{"formula": "amorphous WO3 with 4.1 OH per nm² (a model of tungsten's native oxide) versus amorphous HfO2 with 6.7 OH per nm²", "case": "initial uptake of tetrakis(tert-butoxo)hafnium with no inhibitor, precursor at 10 Pa", "xc": "transition-state theory on r2SCAN+rVV10 (no better than guessing on published processes)", "remark": "this method missed its lab check on sticking probabilities; first steps on ideal surfaces, not a film's selectivity; one patch of a glass that a learned potential made; this approach missed its lab check on selectivity; uptake on oxidised W may be too high", "base-10 logarithm of the oxidized-W-to-HfO2 uptake rate ratio at 150 °C": 0.0, "base-10 logarithm of the oxidized-W-to-HfO2 uptake rate ratio at 250 °C": 0.0, "base-10 logarithm of the oxidized-W-to-HfO2 uptake rate ratio at 350 °C": 0.0}